Computed values

* ScAlN₂ (scandium aluminum nitride) (space group P3m1, No. 156), (11-20) surface, 6.7-Å-thick slab: PBEsol average nearest-neighbor distance 1.889 Å, vertical distance between the film's topmost and bottommost nuclei 5.226 Å, shortest interatomic distance 1.814 Å
* PtNi₆ intermetallic (space group C2/m, No. 12), (100) surface, 5.0-Å-thick slab: LDA average nearest-neighbor distance 2.377 Å, vertical distance between the film's topmost and bottommost nuclei 4.193 Å, shortest interatomic distance 2.346 Å
* Pt₃Au intermetallic (space group C2/c, No. 15), (001) surface, 9.1-Å-thick slab: PBEsol average nearest-neighbor distance 2.745 Å, vertical distance between the film's topmost and bottommost nuclei 7.173 Å, shortest interatomic distance 2.694 Å
* HfTiO₄ (hafnium titanium oxide) (space group P2₁/m, No. 11), (010) surface, 3.6-Å-thick slab: PBE average nearest-neighbor distance 1.875 Å, vertical distance between the film's topmost and bottommost nuclei 2.572 Å, shortest interatomic distance 1.806 Å
* MnFeNi (space group I4mm), (110) surface, 6.9 Å film: PBE (remark: not the ground state) average nearest-neighbor distance 2.407 Å, vertical distance between the film's topmost and bottommost nuclei 5.503 Å, shortest interatomic distance 2.306 Å
* Sc2S2Se (space group I-4m2), (100) surface, 3.8 Å film: LDA average nearest-neighbor distance 2.419 Å, vertical distance between the film's topmost and bottommost nuclei 3.209 Å, shortest interatomic distance 2.305 Å
* SrAs (strontium arsenide) (space group P-62m, No. 189), (10-10) surface, 14.3-Å-thick slab: PBEsol average nearest-neighbor distance 2.814 Å, vertical distance between the film's topmost and bottommost nuclei 11.85 Å, shortest interatomic distance 2.512 Å
* Au₂Ag intermetallic (space group P-3m1, No. 164), (11-20) surface, 4.3-Å-thick slab: PBEsol average nearest-neighbor distance 2.794 Å, vertical distance between the film's topmost and bottommost nuclei 2.799 Å, shortest interatomic distance 2.765 Å
* MoSeTe (space group P-3m1), sheet, 1 layer: r2SCAN+D3(BJ) average nearest-neighbor distance 2.599 Å, thickness between the outermost atoms 3.459 Å, unit cell dimension a 3.420 Å
* Co(110) surface (space group Fm-3m, No. 225), 4.9-Å-thick slab: PBE (remark: doubtful) average nearest-neighbor distance 2.346 Å, vertical distance between the film's topmost and bottommost nuclei 3.392 Å, shortest interatomic distance 2.346 Å
* Ni3Al4 (space group C2/m), (001) surface, 9.1 Å film: PBE average nearest-neighbor distance 2.399 Å, vertical distance between the film's topmost and bottommost nuclei 7.494 Å, shortest interatomic distance 2.360 Å
* Hf₂TiCN₂(11-20) surface (space group P3m1, No. 156), 9.5-Å-thick slab: r2SCAN average nearest-neighbor distance 2.131 Å, vertical distance between the film's topmost and bottommost nuclei 7.923 Å, shortest interatomic distance 2.043 Å
* NiAs-type PtSb(10-10) surface, 7.3-Å-thick slab: PBE average nearest-neighbor distance 2.737 Å, vertical distance between the film's topmost and bottommost nuclei 5.823 Å, shortest interatomic distance 2.718 Å
* Ti₂VCN₂(010) surface (space group Immm, No. 71), 6.2-Å-thick slab: PBEsol average nearest-neighbor distance 2.024 Å, vertical distance between the film's topmost and bottommost nuclei 4.295 Å, shortest interatomic distance 1.891 Å
* HfO₂ (hafnium oxide), (100)-oriented slab, about 12 Å thick, with sulfur in place of the outermost oxygen: PBEsol average nearest-neighbor distance 2.088 Å, thickness between the outermost atoms 12.50 Å, nearest-neighbour separation between a substitutional atom and the host film 2.404 Å
* CoCu intermetallic (space group P-6m2, No. 187), (11-20) surface, 4.9-Å-thick slab: PBEsol average nearest-neighbor distance 2.357 Å, vertical distance between the film's topmost and bottommost nuclei 3.661 Å, shortest interatomic distance 2.308 Å
* MgCuO₂ (magnesium copper oxide) (space group I4₁/amd, No. 141), (001) surface, 6.8-Å-thick slab: LDA average nearest-neighbor distance 2.001 Å, vertical distance between the film's topmost and bottommost nuclei 4.647 Å, shortest interatomic distance 2.000 Å
* Ti3CrN4 (space group C2/m), (010) surface, 4.4 Å film: PBEsol average nearest-neighbor distance 1.993 Å, vertical distance between the film's topmost and bottommost nuclei 2.971 Å, shortest interatomic distance 1.945 Å
* CoNiSi₄ (cobalt nickel silicide) (space group Pmmn, No. 59), (100) surface, 7.5-Å-thick slab: PBEsol average nearest-neighbor distance 2.299 Å, vertical distance between the film's topmost and bottommost nuclei 5.769 Å, shortest interatomic distance 2.276 Å
* NiAl2 (space group P-3m1), (11-20) surface, 7.0 Å film: PBEsol average nearest-neighbor distance 2.389 Å, vertical distance between the film's topmost and bottommost nuclei 5.638 Å, shortest interatomic distance 2.331 Å
* TaS₂ (tantalum sulfide) (space group R-3m, No. 166), 2D sheet, 3 monolayers: PBE+D3(BJ) average nearest-neighbor distance 2.469 Å, thickness between the outermost atoms 15.01 Å, average interlayer distance d 5.958 Å
* BeCo (space group Pm-3m), (110) surface, 5.5 Å film: PBE average nearest-neighbor distance 2.231 Å, vertical distance between the film's topmost and bottommost nuclei 3.635 Å, shortest interatomic distance 2.228 Å
* MgTa₂O₆ (magnesium tantalum oxide) (space group Pmn2₁, No. 31), (010) surface, 11.0-Å-thick slab: PBEsol average nearest-neighbor distance 1.897 Å, vertical distance between the film's topmost and bottommost nuclei 9.843 Å, shortest interatomic distance 1.798 Å
* Pt₂Al₃ intermetallic (space group P-3m1, No. 164), (0001) surface, 5.2-Å-thick slab: PBE average nearest-neighbor distance 2.569 Å, vertical distance between the film's topmost and bottommost nuclei 3.383 Å, shortest interatomic distance 2.551 Å